Calculated properties

crystal	symmetry	case	method	vacuum work function [eV]
tetragonal barium platinum arsenide (BaPt2As2)	I4/mmm	(100)-oriented surface, 4.5 Å thick layer	vdW-DF3-opt2	3.8
hexagonal Mg-Ir-Pt-In compound Mg4IrPtIn2	P-6m2	(11-20)-oriented surface, 6.9 Å thick layer	DFT-r2SCAN	4.2
trigonal Rh-Ni-Al compound Rh3NiAl6	P3m1	(11-20)-oriented surface, 6.2 Å thick layer	DFT-r2SCAN	4.7
monoclinic tantalum tin selenide (TaSn2Se6)	C2/m	two-dimensional crystal, 2-layer slab	r2SCAN+D3(BJ)	5.3